crystal  symmetry  case  method  remark  energy of formation [eV]
MgScPd4Ga2  R-3m  Va_Sc^0 center, 32-atom cell, from the pure elements  hybrid DFT (HSE06)  doubtful: it includes the strain energy of another functional's geometry  2.77
BaAu2AlSn  P4/nmm  neutral Sn-on-Au antisite (4-fold site), 30-atom cell, from the pure elements  vdW-DF2  doubtful: it includes the strain energy of another functional's geometry  1.42
Ti8AlC4  I4/m  Va_C^0 center, 26-atom cell, from the pure elements  hybrid DFT (HSE06)  doubtful: it includes the strain energy of another functional's geometry  3.00
La2ScFeO6  P-1  Li_i^0 center, 30-atom cell, from the pure elements  DFT (r2SCAN)  not the ground state; doubtful: it includes the strain energy of another functional's geometry  1.16
Sc4GeAsTe2  P2/m  Va_Ge^0 center, 32-atom cell, from the pure elements  SOGGA11  doubtful: it includes the strain energy of another functional's geometry  2.78
Hf5IrNi2  Fmmm  Ir_Ni^0 center, 32-atom cell, from the pure elements  vdW-DF2  doubtful: it includes the strain energy of another functional's geometry  -0.58
PtNi3O6  R3  neutral Cu interstitial, 40-atom cell, from the pure elements  r2SCAN+rVV10  doubtful: it includes the strain energy of another functional's geometry  1.80
La5ZnPb3  P63/mcm  Va_Zn^0 center, 36-atom cell, from the pure elements  DFT (r2SCAN)  -  0.28
TaW2Mo3C3  Cm  neutral C vacancy (next to 4 Mo, 1 Ta and 1 W), 27-atom cell, from the pure elements  DFT (r2SCAN)  doubtful: it includes the strain energy of another functional's geometry  0.91
Sc4TiAs5  I4/m  Va_As^0 center (next to 5 Sc and 1 Ti), 40-atom cell, from the pure elements  r2SCAN+rVV10  -  3.51
MnAu2  Pnma  He_i^0 center, 24-atom cell, Au-rich  DFT (r2SCAN)  -  2.95
MnSb4Se7  C2/m  Va_Sb^0 center (6-fold site), 36-atom cell, from the pure elements  r2SCAN+rVV10  not the ground state; doubtful: it includes the strain energy of another functional's geometry  2.06
Ba2AgZn3In4  P-4m2  H_i^0 center, 30-atom cell, from the pure elements  PET-MAD-S 1.6 (machine-learned potential)  -  -0.01
In5Ga3P6As2  Pm  Ga_In^0 center (site 2 of 5), 32-atom cell, from the pure elements  r2SCAN+D3(BJ)  -  -0.14
SnGe7  P-4m2  neutral Sn vacancy, 32-atom cell, Ge-rich  DFT (LDA)  doubtful: it includes the strain energy of another functional's geometry  3.07
VCrB2  Amm2  Va_V^0 center, 28-atom cell, from the pure elements  rMS-RPBEl  doubtful: it includes the strain energy of another functional's geometry  3.68
MgHfNi2Bi2  Fdd2  Hf_Bi^0 center, 24-atom cell, from the pure elements  hybrid DFT (HSE06)  doubtful: it includes the strain energy of another functional's geometry  2.38
MgAl4O7  C2/c  Va_O^0 center (site 3 of 4), 48-atom cell, from the pure elements  DFT (r2SCAN)  -  6.86
La4CoCl5  C2/m  Cl_i^0 center, 30-atom cell, from the pure elements  r2SCAN+SOC  doubtful: it includes the strain energy of another functional's geometry  -3.10
Li2PdSb  F-43m  Pd_Li^0 center (next to 4 Li and 4 Pd), 32-atom cell, from the pure elements  mBEEF  doubtful: it includes the strain energy of another functional's geometry  0.87
WMoRu4Ir2  Amm2  Va_Ir^0 center, 32-atom cell, from the pure elements  r2SCAN+rVV10+SOC  doubtful: it includes the strain energy of another functional's geometry  3.93
Na2LaYSe4  P2/m  La_Y^0 center, 32-atom cell, from the pure elements  MACE-MPA-0 (machine-learned potential)  -  -0.16
GeSi4  I41/a  Va_Ge^0 center, 40-atom cell, Si-rich  DFT-PBEsol  doubtful: the cells may differ in a second way, such as a distortion that only some of them made, so their differences needn't come from the stated change  3.73
Li4Cl3Br  Pm-3m  Cl_Br^0 center, 32-atom cell, from the pure elements  PET-OMAD-S+D3(BJ) (machine-learned potential)  -  -0.49